Simulation summary

DFT-LDA gives AgCdCuS2Se2Sn (P1, no. 1) an AgCuCdSnSe4–AgCuCdSnS4 mixing energy (I-4 endmembers as reference) of 0.816 meV per atom.